Calculated properties

La5Sn3O (space group I4/mcm, tetragonal); r²SCAN; elastic tensor component C11: 89.4 GPa; elastic tensor component C12: 17.8 GPa; elastic tensor component C13: 37.1 GPa; elastic tensor component C33: 80.8 GPa; elastic tensor component C44: 37.8 GPa; elastic tensor component C66: 27.9 GPa